DFT results

- [Ti(C₄H₃O₆)(OH)₂(H₂O)]⁻ in aqueous solution, distorted octahedral, singlet, ligand bound by 1 alcohol O and 2 carboxyl O, protonated at alcohol O; ligand, in any protonation state: L-tartrate: ωB97M-V/SMD//B3LYP-D4 with no outer waters Wiberg bond order from Ti to the ligand's alcohol O 0.86, Wiberg bond order, Ti–carboxyl O (minimum) 0.36, highest Ti–O(carboxyl) Wiberg bond order 0.37, lowest Ti–OH WBI 0.95, maximum titanium–hydroxide bond order (Wiberg) 0.97, Ti–OH₂ bond order (Wiberg) 0.31